Computed values

The (101) face of CaCl2 (P4_2/mnm, no. 136) (10.4 Å film) was studied in DFT-HSE06 (remark: doubtful: the cells may differ in a second way, such as a distortion that only some of them made, so their differences needn't come from the stated change), where its surface energy γ equals 0.31 J m⁻².